| compound | space group | system | method | remark | result |
|---|---|---|---|---|---|
| GeO2/Ge(001) | - | O atom (bonded to 2 Ge at 1.74 to 1.76 Å with an angle of 151°; 3.0 Å from the defect's centre; 1.3 Å into the amorphous GeO2 from the interface) at an O vacancy (charge 0; 0.1 Å into the amorphous GeO2 from the interface) in a stack | HSE06 ΔSCF | atoms' shifts narrowly missed their lab check; one small model of the interface | O 1s core-level shift relative to the same atom in the defect-free structure -0.49 eV |
| a-HfO2-coated WS2 monolayer | - | O atom (bonded to 2 Hf at 1.96 Å with an angle of 138°; 3.0 Å from the defect's centre; 1.7 Å into the amorphous HfO2 from the interface) at an O dangling bond (backed by one Hf) with F in place of the O (charge 0; 1.5 Å into the amorphous HfO2 from the interface) in a stack | HSE06 ΔSCF on HSE06+D3(BJ) geometries | atoms' shifts narrowly missed their lab check; one small model of the interface | O 1s CLS vs. mean BE inside defect-free a-HfO2 -0.71 eV |
| bixbyite In2O3 | Ia-3 | Al–Zr defect pair (Al(In)–Zr(In)), charge +1, on the In site with 6 O at 2.18 Å and the In site with 6 O at 2.13 to 2.23 Å, atom: O with 1 Al at 2.03 Å, 1 Zr at 2.08 Å and 2 In at 2.30 to 2.32 Å, 2.0 Å from the defect | HSE06 ΔSCF on r²SCAN geometries | such values missed their lab check | O 1s core-level shift relative to the perfect crystal 0.38 eV |
| La2O3(0001) (hexagonal, hydroxylated, 10.0 OH/nm²) | - | surface O atom (bonded to H and 2 La, and to Hf of the adsorbate; 0.1 Å below the adsorbate-free surface's top heavy atom) beside the adsorbed product of the step O-Hf(C5H5)(NMe2)2* + H2O → O-Hf(C5H5)(NMe2)(OH)* + HNMe2 (earlier: HfCp(NMe2)3 binds at O-H and loses NMe2 as HNMe2), coverage 0.83 per nm² | HSE06 ΔSCF on r²SCAN+rVV10 geometries | its lab check passed, but had no case like this; one of several forms of this termination; the surface is metastable, as it has a lower form; the substrate's O line converged slowly; the product may have lower forms; a little less sure, as it converged slowly | ΔBE(O 1s) vs. the substrate peak 2.84 eV |
| amorphous ternary oxide containing indium and gallium in a mole ratio of 2 to 1 | - | O atom (of those within 4 Å) whose 1s level changes most at an O vacancy holding one H (charge -1; with two electrons trapped on metals) | LAK ΔSCF on r²SCAN geometries | not checked against measurements; a learned potential made the glass; without the cell's charged background, about 0.2 eV higher per unit of positive charge; most sites may ionize in a larger cell; some sites aren't minima in HSE06; some sites include a lasting rearrangement of the glass; most sites are probably less stable than at charge +1 | site-averaged oxygen 1s core-electron binding energy shift (ΔCEBE) for the 5 sites bonded to 1 indium and 2 gallium atoms, relative to the oxygen mean in the defect-free film 0.02 eV |
| hydroxylated anatase TiO2(001) slab with 4.7 terminally bound OH per nm² of surface | - | O atom (in CH3O3S; bonded to S, and to Ti of the surface; one of 2 alike) of the adsorbed product of the step OH* + MeSO3H → O3SMe* + H2O, coverage 0.78 per nm² | HSE06 ΔSCF on r²SCAN+rVV10 geometries | not checked against measurements; the real surface's full reconstruction is left out; the product may have lower forms | O 1s binding energy minus that of O bonded to S in gaseous CH3SO3H -0.53 eV |
| bilayer of a-HfO2 on top of a-InGa3Zn2O8 | - | O atom (bonded to 1 Zn at 2.08 Å, 1 Hf at 2.15 Å and 1 In at 2.20 Å; 4.5 Å from the defect's centre; 1.9 Å into the amorphous InGa3Zn2O8 from the interface) at an O vacancy (charge +2; 2.0 Å into the amorphous HfO2 from the interface) in a stack | PBEsol ΔSCF on HSE06 geometries | atoms' shifts narrowly missed their lab check; one small model of the interface | O 1s CLS vs. mean BE inside defect-free a-InGa3Zn2O8 -0.16 eV; initial-state part of ΔEB(O 1s) w.r.t. the mean EB of interior sites in amorphous InGa3Zn2O8 with the defect absent 0.23 eV; final-state relaxation component of the oxygen 1s photoemission shift from the average line inside the amorphous InGa3Zn2O8 before the defect is introduced -0.39 eV |
| HfZrO4 | Pc | La on Zr's site next to Y on Zr's site, polar orthorhombic phase, Hf and Zr in alternate (001) planes, charge 0, atom: O with 1 O at 1.50 Å, 1 Hf at 2.13 Å, 1 Y at 2.16 Å and 1 La at 2.96 Å, 2.2 Å from the defect | PBEsol ΔSCF on r²SCAN geometries | such values missed their lab check; less sure, as charge may have moved towards the hole | ΔEB(O 1s) relative to the same site in the perfect lattice 2.52 eV; O 1s core-level shift with respect to the site-averaged pristine bulk value 2.30 eV |
| m-ZrO2 | - | Hf–Mg defect pair (Hf(Zr)–Mg(Zr)), charge 0, atom: O with 1 O at 1.49 Å, 1 Mg at 2.06 Å and 1 Zr at 2.22 Å, 2.1 Å from the defect | PBEsol ΔSCF on r²SCAN geometries | such values missed their lab check | ΔEB(O 1s) relative to the same site in the perfect lattice 2.01 eV; O 1s core-level shift with respect to the site-averaged pristine bulk value 1.79 eV |
| (2×1)-reconstructed Ge(100) surface with each dimer atom capped by one H | - | O atom (in Cl2MoO2; bonded to Mo, and to Ge of the surface) of reacted MoO2Cl2 (inserted into a surface Ge-Ge bond), coverage 0.78 per nm² | PBEsol ΔSCF on r²SCAN+rVV10 geometries | not checked against measurements; other products may be lower; less sure, as electrons probably drifted into a level that the hole pulls down | O 1s XPS chemical shift referenced to the O atom bonded to Mo in the free MoO2Cl2 molecule -2.62 eV |
| bare Si0.5Ge0.5(100), with buckled dimers (p(2×2)) | - | O atom (bonded to C, and to Si of the surface) of intact adsorbed HCOOH, coverage 0.82 per nm² | r²SCAN ΔSCF on r²SCAN+rVV10 geometries | not checked against measurements; one random arrangement of the alloy; less sure, as electrons probably drifted into a level that the hole pulls down | O 1s XPS chemical shift referenced to the O atom bonded to C in the free HCOOH molecule -0.16 eV; O 1s BE shift due to final-state effects, referenced to O bound to C in HCOOH vapor -3.11 eV |
| F/a-Al2O3 at 7.2 F atoms nm⁻² | - | O atom (bonded to C, and to Al of the surface) of intact adsorbed hexafluoroacetylacetone (enol), coverage 0.90 per nm² | HSE06 ΔSCF on r²SCAN+rVV10 geometries | not checked against measurements; one small patch, and a learned potential made the glass; the surface is metastable, as it has a lower form | O 1s CLBE shift referenced to the O bonded to C in the free Hhfac molecule 0.45 eV |
| beta-Ga2O3 | C2/m | F–Mg defect pair (F(O)–Mg(Ga)), charge 0, on the O site with 3 Ga at 1.84 to 1.94 Å and the Ga site with 6 O at 1.94 to 2.07 Å, atom: O with 2 Ga at 1.80 to 1.91 Å and 1 Mg at 2.00 Å, 2.0 Å from the defect | PBEsol ΔSCF on r²SCAN geometries | such values missed their lab check | ΔEB(O 1s) relative to the same site in the perfect lattice -0.54 eV; O 1s core-level shift with respect to the site-averaged pristine bulk value -0.76 eV |
| HfSiO4 | I4_1/amd | Si–Si defect pair (Si(Hf)–Si(Hf)), charge -2, atom: O with 2 Si at 1.59 to 1.62 Å, 1.6 Å from the defect | r²SCAN ΔSCF | such values missed their lab check | O 1s core-level shift relative to the perfect crystal -0.40 eV; initial-state contribution to the O 1s core-level shift relative to the perfect crystal -0.79 eV; final-state relaxation contribution to the O 1s BE shift from the perfect-lattice value 0.39 eV |
| amorphous In-Ga-Zn oxide (In:Ga:Zn = 2:3:1) | - | O atom (neighbours Ga at 1.88 Å (which has 5 O), Zn at 1.97 Å (4 O), Zn at 2.01 Å (4 O), Ga at 2.06 Å (5 O)), defect-free, quenched sample 5 | r²SCAN ΔSCF | not checked against measurements; a learned potential made the glass | O 1s chemical shift in binding energy, referenced to the average of all O sites in the defect-free film 0.27 eV |
| bare β-Si3N4(0001) | - | O atom (bonded to C and Ti; one of 2 alike) of intact adsorbed Ti(OiPr)4, coverage 0.67 per nm² | PBEsol ΔSCF on r²SCAN+rVV10 geometries | not checked against measurements; the surface is metastable, as it has a lower form | core-level O 1s binding-energy shift relative to O bonded to C and Ti in gaseous Ti(OiPr)4 0.74 eV |